DFT results

| crystal | space group | theory | result |
|---|---|---|---|
| YMn3(BO3)4 | #146 | r2SCAN+U and HSE06 | effective e_33 along the optimum direction 0.54 C/m²; maximum d_33 over all directions 4.0 pC/N; largest shear piezoelectric modulus d 8.1 pC/N; unsigned hydrostatic piezo coefficient d_h 1.3 pC/N; max. longitudinal piezo voltage constant g 41.1 mV m/N; largest squared thickness coupling factor 1.0 % |
| Sc2Ni2Sn | #127 | r²SCAN | mean linear CTE at 300 K 12.9 ppm/°C; full-QHA average linear expansion coefficient α at 300 K 13.8 ppm/°C; electronic contribution to the thermal expansion coefficient 0.1 ppm/°C; Gruneisen constant at 300 K 1.78; thermal pressure coefficient at 300 K 4.2 MPa/K; relative volume increase due to zero-point motion 0.46 % of volume |